DFT results

When randomly placed P atoms on W sites in W in Im-3m (12.0 per 100 lattice sites, atoms at rest, averaged over directions) is calculated with PBEsol + Kubo-Greenwood (remark: not checked against measurements; spin-orbit coupling, which is left out, would probably raise it), the residual resistivity ρ_0 is 104 μΩ cm and the residual electrical resistivity normalized by defect concentration is 8.7 μΩ cm per % of sites.